r²SCAN+rVV10 predicts that Al(111) on a BaCu<sub>2</sub>O<sub>2</sub>(100) substrate has a shortest distance across the interface of 1.74 angstrom and an interface dipole potential step ΔV of 0.974 eV. r²SCAN+rVV10 gives Sb<sub>2</sub>Te(0001) on an InAs(111)A substrate (remark: this method failed a lab check: work of separation) a separation work of 0.500 J m⁻². r²SCAN+rVV10 with HSE06 band edges predicts that AlInN<sub>2</sub>(010) [wurtzite (10-10)] on Bi<sub>2</sub>O<sub>2</sub>Se(101), coincidence cell 3 has a valence band offset E<sub>v</sub>(film) − E<sub>v</sub>(substrate) of -0.613 eV and a conduction band offset E<sub>c</sub>(film) − E<sub>c</sub>(substrate) of 0.953 eV. HSE06+SOC predicts that the junction between In<sub>0.75</sub>Al<sub>0.25</sub>As<sub>0.3125</sub>P<sub>0.125</sub>Sb<sub>0.5625</sub> and Hg<sub>0.3125</sub>Mg<sub>0.6875</sub>Se<sub>0.25</sub>Te<sub>0.75</sub> on MgSe<sub>0.1875</sub>Te<sub>0.8125</sub>(110) (remark: this method failed a lab check: barrier for electrons) has a conduction band offset E<sub>c</sub>(second layer) − E<sub>c</sub>(first layer) of 0.523 eV. r2SCAN gives Sc2HfN3 (P-3m1) a D<sub>calc</sub> of 7.52 g/cm3, an energy relative to competing phases of 13 meV per atom, a crystal binding energy relative to isolated atoms of 6.96 eV per atom and a density of states at the Fermi energy of 0.17 per eV per atom. r²SCAN+rVV10 gives Rh(110) on a Nb<sub>3</sub>Te(110) substrate a separation work of 6.30 J m⁻², a shortest distance across the interface of 2.51 angstrom and a ΔΦ (film relative to the substrate) of 1.04 eV. r²SCAN+rVV10 predicts that Bi<sub>2</sub>OS<sub>2</sub>(001) on a CaCl<sub>2</sub>(010) substrate has a separation work of 0.340 J m⁻², a shortest distance across the interface of 3.01 angstrom and an interface dipole potential step ΔV of -1.33 eV. r2SCAN predicts that InGaAs<sub>2</sub>(110) covered by Ag has a γ<sub>int</sub> of 0.719 J m⁻². r²SCAN+rVV10 gives Au(111) on an Y<sub>3</sub>TaO<sub>7</sub>(110) substrate (remark: this method failed a lab check: work of separation) a separation work of 0.915 J m⁻². r²SCAN+rVV10 gives ZrTe(10-10) on a TiC(100) substrate a separation work of 0.426 J m⁻², a shortest distance across the interface of 3.12 angstrom and a ΔΦ (film relative to the substrate) of 0.00561 eV. r²SCAN+rVV10 predicts that V(100) on a Ba<sub>2</sub>ZrO<sub>4</sub>(001) substrate has a shortest distance across the interface of 1.97 angstrom and an interface dipole potential step ΔV of 3.41 eV. r²SCAN+rVV10 predicts that PtSe<sub>2</sub> monolayer supported on Ir(111) has an unrelaxed separation energy per unit area of 1.65 J m⁻², an interlayer distance of 2.32 angstrom, a work function Φ of the contact of 5.63 eV and a vacuum-level shift ΔE<sub>vac</sub> upon sheet adsorption of -0.538 eV.